Formula; Symmetry; Method; Lowest zone-center optical phonon frequency (negative if imaginary) [cm^-1]
In6Te2Se3S; P3m1; rev-vdW-DF2; 16.87